Simulation summary

compound; system; theory; shortest bond from adsorbate I to surface Pd [Å]; shortest bond from adsorbate Si to surface Pd [Å]; shortest bond from adsorbate H to surface Pd [Å]
SiH₂I₂(ads) on clean Pd(111); coverage 0.95 per nm², reacted: split into SiH (on Pd), H (on Pd) and 2 × I (on Pd), 1 Si-H and 2 I-Si bonds opened; r2SCAN+rVV10; 2.65; 2.23; 1.77